Calculated properties

formula; space group; case; functional; remark; result
C-for-Si substitution in the near-interface region of the SiO₂/4H-SiC(11̄00) stack; -; 1.1 Å into the 4H-SiC from interface 1, at a site bonded to 3 C + 1 O; HISS; "one site in one model; shallow levels aren't counted; includes a wider rearrangement of the stack; its rebonding leaves an atom further out short of a bond"; "favored charge state with the Fermi energy at the 4H-SiC VBM 2 e; stable charge state for EF at the 4H-SiC conduction band minimum 0.00 e"
F interstitial in amorphous Ga-Zn-O (Ga:Zn = 1:5); -; net charge -1, threefold-coordinated fluoride, F–Zn distances 1.98, 2.14, 2.49 Å; r²SCAN; a learned potential made the glass; "highest harmonic vibrational frequency of the defect atoms (host fixed) 362 cm-1; net Bader charge of that fluorine atom -0.81 e"
SnNi₂Y₂; Immm; r2SCAN-relaxed structure, a < b < c; r2SCAN + Boltzmann transport with a constant mean free path; not checked against measurements; "orbital magnetoresistance with the field perpendicular to the current (three-axis average, field × mean free path = 100 T nm) 1.6 %; orbital magnetoresistance with the field perpendicular to the current (three-axis average, field × mean free path = 1000 T nm) 47 %; longitudinal orbital MR (three-axis average, field × mean free path = 100 T nm) 0.65 %; longitudinal orbital MR (three-axis average, field × mean free path = 1000 T nm) 14 %"
elementary step Al(CH₃CH(CH₂)CH₃)Br₂* → Br* + Al(CH₃CH(CH₂)CH₃)Br* on the Al termination of Al₃Ti(110); -; -; harmonic transition-state theory on rev-vdW-DF2; this method missed its lab check on barriers; "log₁₀ of the forward rate constant kf (s⁻¹) at 200 °C 11.5; log₁₀ of the forward rate constant kf (s⁻¹) at 300 °C 11.7; log₁₀ of the forward rate constant kf (s⁻¹) at 400 °C 11.9; log10 of the reverse rate constant in s⁻¹ at 300 °C, per site at unit coverages 12.2; log10 of the reaction probability per incident gas molecule at 300 °C 0.0"